According to PBEsol+DMFT, monoclinic V5S8 (pentavanadium octasulfide) in C2/m, monoclinic has a max. long-lived d moment (PM state) of 2.122 μ_B and a largest instantaneous d-electron local moment of 2.499 μ_B.

At the HSE level, orthorhombic HfZr2Sc3CoBi2 in Amm2, orthorhombic shows an average DOS within approximately ±0.4 eV of the Fermi level of 0.572 states/eV per atom and a formation energy referenced to the Amm2 phases of Hf4Zr2CoBi2 and Zr2Sc4CoBi2 of 35.26 meV/atom.

At the r2SCAN+SOC level, a neutral vanadium antisite on the Nb site in cubic NbVMo2 in Fm-3m, cubic (32-atom host supercell, chemical potentials taken from the elemental phases) shows a formation enthalpy of 0.00 eV.

At the r²SCAN level, Te on the S site (TeS) (next to 3 Pt) in trigonal Sn2Pt3S2Se8 in P3m1, trigonal (1 out of 6) shows an average DOS within approximately ±0.4 eV of the Fermi level of 0.117 states/eV per atom.